Crystal  Case  Theory  Remark  Result
freestanding ZrO2 membrane with (001) faces and 6 cation layers, derived from the antipolar orthorhombic Pbca polymorph  Miller indices referred to the 10.1 × 5.3 × 5.1 Å cell, unpassivated, 1 Al_Zr + 1 H_i per 53 Å² surface cell, dopants in the second cation layer  r2SCAN on r2SCAN+rVV10 geometries  not checked against measurements; includes a lasting rearrangement of the host  energy to incorporate Al from α-Al₂O₃ and H2O while expelling monoclinic ZrO2 -0.301 eV per Al; ΔE_vac(doped) − ΔE_vac(undoped) with ΔE_vac taken as dopant-side face minus far face 1.21 eV
freestanding (110)-oriented rutile TiO2 (P42/mnm) film 6 cation layers thick  2×1 cell, bare, 1 Al_Ti + 1 H_i per 38 Å² cell, dopants in the second cation layer  one-shot HSE06 on r2SCAN+rVV10 orbitals and geometries  not checked against measurements  solution energy (taking up corundum and H2O and giving off rutile TiO2) 0.023 eV per Al
freestanding 6-cation-layer (100) slab cleaved from bulk C2/m β-Ga2O3  clean 2×1 slab cell, 1 Al replacing Ga per 35 Å² cell, dopants one cation layer below the surface, indices w.r.t. the 12.2 × 3.0 × 5.8 Å cell  LDA on r2SCAN+rVV10 geometries  not checked against measurements  solution energy (taking up corundum and giving off β-Ga2O3) 0.251 eV per Al; ΔE_vac(doped) − ΔE_vac(undoped) with ΔE_vac taken as dopant-side face minus far face 0.00 eV
a free-standing (101) film of 6 cation layers cut from tetragonal (P42/nmc) HfO2  indexed on a 3.6 × 3.6 × 5.2 Å cell, with 2 H2O taken up on each face, doped with 2 Al for Hf and 1 O vacancy per 45 Å² cell, dopants in the second cation layer at the face with the lower vacuum level before doping  r2SCAN on r2SCAN+rVV10 geometries  not checked against measurements; includes the doped film's leaving its phase  E_sol(Al) w.r.t. α-Al₂O₃ and monoclinic HfO2 0.489 eV per Al
free-standing 6-cation-layer film of hexagonal P-3m1 La2O3 with (0001) faces  clean 2×2 slab cell, 1 Al replacing La per 53 Å² cell, dopants one cation layer below the surface, indices w.r.t. the 3.9 × 3.9 × 6.1 Å cell  PBEsol on r2SCAN+rVV10 geometries  not checked against measurements  solution energy (taking up corundum and giving off hexagonal La2O3) 1.212 eV per Al; ΔE_vac(doped) − ΔE_vac(undoped) with ΔE_vac taken as dopant-side face minus far face 0.55 eV